Task: estimate the transition-state theory on HSE06-D3(BJ)//r²SCAN+rVV10 result for the reaction O-H* + Hf(MeCp)2Me(OMe) → O-Hf(MeCp)2(OMe)* + CH4 (Hf(MeCp)2Me(OMe) = methoxo(methyl)bis(methylcyclopentadienyl)hafnium) at a full inhibitor layer of bis(dimethylamino)dimethylsilane (bound by SiMe2(NMe2)2 + H* → SiC4H12N* + C2H7N; 2.1 per nm²), less one molecule per cell, on a-SiO<sub>2</sub> with an OH site density of 4.1 sites/nm² (A = 1.45 nm², P = 10 Pa) (remark: not checked against measurements; one patch of a glass that a learned potential made; the reference layer relaxed to a lower form; the slab has a lower form; with estimated vibrations).
Answer: log k (base 10, k in s⁻¹) for the surface reaction from the adsorbed state at 250 °C 0.7

Task: estimate the PBEsol result for planar-constrained hexagonal h-AlN with 33.3% of the cations replaced by Zn and 16.7% by Ta (relaxed lattice parameters and positions (zero stress), one Al<sub>24</sub>Zn<sub>16</sub>Ta<sub>8</sub>N<sub>48</sub> SQS, no configurational averaging) (remark: not checked against measurements).
Answer: ΔE vs. wurtzite (B4) 102.9 meV per formula unit

Task: estimate the transition-state theory on ωB97M-V//r²SCAN+rVV10 result for the reaction O-H* + SiH2Cl2 → O-SiH2Cl* + HCl on a-Al<sub>2</sub>O<sub>3</sub> with an OH site density of 7.2 sites/nm² (A = 1.11 nm², P = 10 Pa) (remark: r2SCAN+rVV10 missed its lab check on sticking probabilities; includes a surface proton's move; one patch of a glass that a learned potential made; other bonds change too; the saddle covers only part of the step; the slab has a lower form).
Answer: activation energy for reaction out of the adsorbed state from the Arrhenius equation at 250 °C 0.16 eV and log k (base 10, k in s⁻¹) for the surface reaction from the adsorbed state at 250 °C 11.1

Q: What does r2SCAN give for interstitial O in a stack of monoclinic HfO2(010) between Mo(110) electrodes with 5.6 more O per nm² (depth in electrode 3.3 Å (from interface 1), sheet density 9.4×10¹³ cm⁻²) (remark: one site in one model)?
A: The d(O–Mo), shortest bond of the O atom is 1.97 Å and the Bader charge on O is -1.29 e.

Q: What does r²SCAN with a full core hole give for the mean spectrum of 8 random O atoms in amorphous InGaZnO_x (In/Ga/Zn molar ratio 1/1/4) (pristine, quenched model 1, 1 eV broadening, energies calibrated against the measured ZnO peak) (remark: not checked against measurements; a learned potential made the glass)?
A: The O K-edge peak absorption cross section (single peak) is 0.91 Mb.

Q: What does rev-vdW-DF2 give for a SiH<sub>2</sub> surface species on C54-TiSi<sub>2</sub>(131) with Si and Ti in the outermost layer (axis lengths a < b < c) (remark: this method missed its lab check)?
A: The formation energy referenced to gas-phase SiH<sub>4</sub> and H<sub>2</sub> is -1.27 eV.

Q: What does transition-state theory on optB88-vdW//r²SCAN+rVV10 give for the reaction [C5H14NSi]* + HfCl4 → Cl* + [C5H14NSi]HfCl3* at a full inhibitor layer of (dimethylamino)trimethylsilane (bound by SiMe3(NMe2) → SiC5H14N* + ½ H2; 1.8 per nm²) on bare Pt(111) (1.67 nm² cell, gas at 10 Pa) (remark: not checked against measurements; from a constrained structure, not a true saddle; the product can fall back, so it assumes a further step that takes 1 s; the top may be a constrained point on the way into the layer; with estimated vibrations)?
A: The log10 of the net rate per site in s⁻¹ at 150 °C, for this reaction in the absence of competing ones is -4.6, the log10 of the net rate per site in s⁻¹ at 250 °C, for this reaction in the absence of competing ones is -6.1 and the log10 of the net rate per site in s⁻¹ at 350 °C, for this reaction in the absence of competing ones is -7.1.

Q: What does LDA give for perovskite (SrTiO<sub>3</sub>)_8 containing 1 substitutional Mg at Sr positions (stress-free, space group Amm2, pseudocubic axes a ≤ b ≤ c, single domain at 0 K and fixed strain) (remark: the same calculation in r2SCAN+rVV10 missed its lab check; the cell is polar, so this may be a frozen ferroelectric's response; omits the quantum motion that keeps real SrTiO3 non-polar)?
A: The ΔD/(ε<sub>0</sub> ΔE) along a between E = ±1 MV/cm is 112, the P<sub>a</sub>(1 MV/cm) − P<sub>a</sub>(0) is 9.80 μC cm⁻² and the energy storage density (ESD) for a field of 1 MV/cm parallel to a is 4.47 J/cm³.

Q: What does ωB97M-V/SMD//B3LYP-D4 with no outer waters give for [MoO<sub>2</sub>(C<sub>6</sub>H<sub>5</sub>O<sub>2</sub>)<sub>2</sub>](aq) (distorted octahedral, singlet, ligand bound by 2 phenolic O and 2 phenolic OH, protonated at coordinated phenolic O ×2; ligand, in any protonation state: catecholate)?
A: The HOMO level is -8.539 eV, the lowest unoccupied MO energy (orbital may be spatially diffuse) is -0.107 eV, the continuum solvation energy is -99.1 kJ mol⁻¹ and the electric dipole moment is 12.22 D.

Q: What does r²SCAN+rVV10 give for polar orthorhombic (space group No. 29) ZrO<sub>2</sub> co-substituted with Y (6.25% of cation sites) and Ga (6.25% of cation sites) plus compensating O-site vacancies (3.12% of O sites) (relaxed lattice parameters and positions (zero stress), one Zr<sub>28</sub>Y<sub>2</sub>Ga<sub>2</sub>O<sub>62</sub> SQS, no configurational averaging) (remark: not checked against measurements)?
A: The a-axis lattice constant is 5.253 Å, the cell length b is 5.082 Å and the c lattice parameter is 5.094 Å.

Task: estimate the r2SCAN result for an In atom (bonded to 5 O; 2.64 Å from the defect) at an O vacancy (charge +2; the missing O was bonded to 4 In; nearest metals In at 2.2 Å, In at 2.5 Å, In at 2.6 Å, In at 2.6 Å and In at 3.7 Å) in amorphous InGaZnO_x (In/Ga/Zn molar ratio 10/1/1) (remark: not checked against measurements; a learned potential made the glass; without the cell's charged background, about 0.2 eV higher per unit of positive charge; with the core hole its sign may differ).
Answer: initial-state In 1s core-level shift (CLS) from the mean In binding energy in the defect-free film 0.33 eV and initial-state ΔBE(In 1s) vs. the same atom without the defect 0.09 eV

Q: What does PBE0-D3(BJ)/SMD//B3LYP-D4 give for the aqueous cleavage of the Si-Si bond of SiH(SiH3)2-SiH3 (a cluster model of silicon) by NH3 (3 further explicit waters, etchant at 1 mol/L, direct path with no adduct) (remark: this method missed its lab check; the change with temperature is unreliable)?
A: The log10 k (Eyring, per bond, k in s⁻¹, 80 °C, 1 M etchant) is -10.3.

Task: estimate the HSE06 + one-dimensional multiphonon theory result for Sn on In's site next to a vacancy of O in InGaZnO4 (P2/m) (with its cations ordered, on the In site with 6 O neighbours at a mean 2.19 Å and the O site with 3 In + 1 Zn neighbours at a mean 2.12 Å, net spin 1 μB at charge +2 and 0 μB at charge +1) (remark: one charge is never the lowest (negative U); the pair isn't bound at some charges; such values missed their lab check badly, and real capture can be far faster).
Answer: hole trapping cross-section at 300 K, direct multiphonon mechanism, trap charge +1 before capture 4.8e-22 cm², hole trapping cross-section at 150 K, direct multiphonon mechanism, trap charge +1 before capture 7.9e-24 cm², hole trapping cross-section at 450 K, direct multiphonon mechanism, trap charge +1 before capture 5.2e-21 cm², C<sub>p</sub> (300 K, direct multiphonon capture, defect charge q = +1 before capture) 3.9e-15 cm³/s and activation energy of the hole capture cross section near 300 K for charge state +1 0.16 eV

Q: What does r²SCAN+rVV10 give for the reaction B-O + HF → B-F + H-O of one molecule with one B-O bond in BPSG oxide with atomic ratios B/Si = 3/14 and P/Si = 2/14 (simulation cell Si<sub>28</sub>B<sub>6</sub>P<sub>4</sub>O<sub>75</sub>) (reactant complex at one typical site, bond length 1.35 Å, attacked B bound to 3 O, leaving O bound to 1 B and 1 Si with a bond angle of 142°) (remark: the glass is a bond-switching model)?
A: The Bader effective charge of the B being attacked is 2.43 e, the Bader charge of the leaving oxygen is -1.62 e, the q<sub>Bader</sub>(F of the molecule) is -0.78 e and the AIM charge on the hydrogen atom being transferred is 0.75 e.

Task: estimate the ωB97X-D3(BJ) result for gaseous IrH(CO)4 (name: tetracarbonylhydridoiridium).
Answer: ∠(C–Ir–H)_max 180 degrees

Task: estimate the B2GP-PLYP-D3(BJ)//ωB97X-D3(BJ) result for the gas-phase dissociative electron attachment e⁻ + SiH2(iBu) → SiH2 + iBu⁻ (remark: not checked against measurements).
Answer: reaction threshold energy from thermochemistry at 0 K 2.68 eV

Task: estimate the HSE06 result for an arsenic substitutional on lead in Pb<sub>2</sub>ZrTiO<sub>6</sub> (R3m) (at the 3a Wyckoff position with 9 O nearest neighbours, average distance 2.77 Å) (remark: this method missed its lab check on levels).
Answer: ZPL position for hole capture by a center of charge 0 3.25 eV, relaxation energy for hole capture in charge state 0 0.74 eV, mean phonon energy ħω for hole capture at q = 0 80 meV, classical barrier ΔE<sub>b</sub> for non-radiative hole capture in the 0 charge state 2.13 eV, emission maximum assuming radiative hole capture by a center of charge 0 2.51 eV and emission FWHM at 300 K for hole capture in charge state 0 0.60 eV

Task: estimate the r²SCAN+rVV10 result for the band of the Si-H stretch of SiH bonded to Ge and two Si (one mode per cell) at the reacting site before the step SiH2Cl2(g) → SiHCl2* + H* (at two bonded surface atoms (bare Ge and bare Ge)) on otherwise H-terminated Si(110) (slab model with a cell area of 1.3 nm²) (remark: not checked against measurements; this method's intensities are noisy on Si and Ge, and weak ones by twofold or more).
Answer: IR intensity per cell with the field normal to the surface 7.5 km/mol

Q: What does harmonic transition-state theory on optB88-vdW//rev-vdW-DF2 give for the decomposition of surface-bound SiCl<sub>2</sub> to surface-bound SiCl and chlorine adatom on Mo(321) (remark: the same calculation in rev-vdW-DF2 missed its lab check on barriers; no saddle, as the path falls straight to the products; a reactant or product has no intact minimum; further bonds break past the saddle)?
A: The log10 of the reverse reaction rate per site in s⁻¹ at unit coverages and 300 °C is 2.5.

Task: estimate the HISS result for a Se vacancy with added N near the interface of amorphous HfO2 on monolayer WSe2 (at a depth of 1.6 Å in single-layer WSe<sub>2</sub> from interface 1) (remark: one site in one model; the same calculation in HSE06 missed its lab check).
Answer: E<sub>t</sub> − E<sub>V</sub> (0/-1, ML WSe<sub>2</sub>) 0.28 eV

Task: estimate the transition-state theory on optB88-vdW//r²SCAN+rVV10 result for isopropoxodimethylaluminium adsorbed on a full inhibitor layer of butanethiol (bound by BuSH → C4H9* + S* + ½ H2; 2.7 per nm²) on W (110), bare (A = 1.48 nm², P = 10 Pa) (remark: not checked against measurements; with estimated vibrations).
Answer: log10 of the equilibrium site occupancy (fraction of sites) by the intact molecule at 250 °C, neglecting reactions -7.9

Q: What does ωB97M-V//ωB97X-D3(BJ) give for gaseous HfO (name: hafnium monoxide)?
A: The IE_ad is 7.98 eV.

Q: What does HSE06 (partly with r²SCAN force constants) + T-matrix and Boltzmann transport give for a silicon substitutional on zinc in zincite (ZnO) (+2 charge state, 1 × 10²⁰ defects per cm³, excluding scattering by free carriers, isotropic average) (remark: the same calculation in r2SCAN missed its lab check on dopants that give free carriers; the defect's scattering is probably a little low)?
A: The κ<sub>lat</sub> at 300 K with boundary scattering (L = 20 nm) is 8.62 W m⁻¹ K⁻¹, the κ<sub>lat</sub> at 300 K with boundary scattering (L = 100 nm) is 15.7 W m⁻¹ K⁻¹ and the κ<sub>lat</sub> at 300 K with boundary scattering (L = 1000 nm) is 26.5 W m⁻¹ K⁻¹.

Task: estimate the r²SCAN+rVV10 result for pyrrole adsorbed on bare RuAl(110) (associative (non-dissociative) adsorption at 1.00 nm⁻²).
Answer: distortion energy of the surface on adsorption 0.24 eV, molecular deformation energy on adsorption 1.99 eV, interaction energy of the deformed adsorbate and surface -4.02 eV and nonlocal vdW term of the adsorption energy -0.50 eV

Task: estimate the HSE06 result for a silicon substitutional on hafnium in monoclinic HfO<sub>2</sub> (P2<sub>1</sub>/c) (charge -1, spin 1/2, about C1 symmetry, nucleus: Si with 3 O at 1.67 to 1.70 Å, part of the defect and with the most spin).
Answer: net spin within the atom's Voronoi cell 0.612 electrons, N<sub>s</sub>↑ − N<sub>s</sub>↓ in the atom's PAW sphere 0.187 electrons, net p-electron spin within the atom's projector augmented-wave sphere 0.175 electrons and d contribution to the site's PAW-sphere spin magnetisation 0.006 electrons

Task: estimate the ωB97M-V//ωB97X-D3(BJ) result for the gas-phase dissociation ZrClBr3⁺ → ZrClBr2 + Br⁺ (remark: not checked against measurements).
Answer: dissociation energy D_0 5.37 eV

Task: estimate the r²SCAN with semicore states result for an O atom (bonded to 4 Zn at 1.89 to 2.28 Å) in a-In-Zn-O (cation ratio In:Zn = 1:5) (defect-free quenched configuration #2) (remark: such values missed their lab check; a learned potential made the glass).
Answer: ¹⁷O quadrupole coupling C_Q (eQV_zz/h) -2.71 MHz

Q: What does PBEsol give for Sc-doped, O-deficient tetragonal ZrO<sub>2</sub> (P42/nmc) with Sc on 6.25% of cation sites and compensating vacancies on 1.56% of O sites (relaxed lattice parameters and positions (zero stress), one Zr<sub>30</sub>Sc<sub>2</sub>O<sub>63</sub> SQS, no configurational averaging) (remark: not checked against measurements)?
A: The shortest pseudocubic lattice parameter is 5.066 Å, the intermediate-length cell edge in the pseudocubic setting is 5.067 Å and the max(a<sub>pc</sub>, b<sub>pc</sub>, c<sub>pc</sub>) is 5.154 Å.

Task: estimate the r2SCAN result for a free-standing 0.8 nm thick (100) film of CuAl2 (I4/mcm) (8 atomic layers, both faces Al-terminated and cut 1.09 Å above the next Al layer, 300 K, current along [010]) (remark: not checked against measurements).
Answer: ballistic conductance normalised to width 7.79 G₀/nm, Sharvin conductance per unit area 0.755 ×10¹⁵ S/m², ballistic conductance per unit area normalised by its bulk value 0.813 and electrical conductivity normalized to the bulk value for the same constant relaxation time 0.897

Task: estimate the optB88-vdW//rev-vdW-DF2 result for Ir(cod)Cp adsorbed on Ir(111) (cod: 1,5-cyclooctadiene) (remark: the same calculation in rev-vdW-DF2 missed its lab check on binding energies).
Answer: Gibbs adsorption energy within the harmonic approximation at 200 °C and 10 Pa 0.05 eV, Gibbs adsorption energy within the harmonic approximation at 300 °C and 10 Pa 0.34 eV and Gibbs adsorption energy within the harmonic approximation at 400 °C and 10 Pa 0.63 eV

Q: What does CCSD(T)//ωB97X-D3(BJ) give for the gas-phase ion-pair dissociation e⁻ + CHBr<sub>3</sub> → CHBr<sub>2</sub>⁺ + Br⁻ + e⁻ (remark: not checked against measurements)?
A: The reaction threshold energy from thermochemistry at 0 K is 7.34 eV.

Task: estimate the r²SCAN+rVV10 result for Ge on Mo's site in free-standing monolayer 2H-MoTe2.
Answer: q at E<sub>F</sub> = E<sub>VBM</sub> + E<sub>g</sub>/2 0.00 e